First-principles data

baddeleyite-type hafnium(IV) oxide, Hf-site Al (Al_{Hf}) | HSE06 hybrid DFT (remark: the host may rearrange around Al_Hf(+1); shallow levels aren't counted) | max. stable charge state: 1 e
4H-carborundum (P6_3mc), Be-N pair (Be_{Si}–N_{C}) | HSE06 hybrid DFT (remark: shallow levels aren't counted) | max. stable charge state: 0 e | minimum stable charge: -1 e
monoclinic ZrO2 (P21/c), Ti on Zr's site next to Y on Zr's site | HSE06 hybrid DFT (remark: the host may rearrange around Ti_Zr–Y_Zr(+1); shallow levels aren't counted) | max. stable charge state: 1 e